Computed values

HSE predicts that nitrogen incorporated in place of oxygen in an amorphous InGaZnO4 network quenched at 3 kelvin per picosecond (at an O site originally bonded to Ga at 1.89 Å, Ga at 1.89 Å, Ga at 1.92 Å) (remark: a learned potential made the glass; not checked against measurements, and a related check on crystals missed; a single hole may be bound too weakly; one site in one model; includes a lasting rearrangement of the glass) has a (1+/0) defect level below the bottom of the conduction band of 0.47 eV, a (0/1−) defect level below the bottom of the conduction band of 1.10 eV, a (1+/0) defect level above the top of the valence band of 2.07 eV and a (0/1−) defect level above the top of the valence band of 1.44 eV.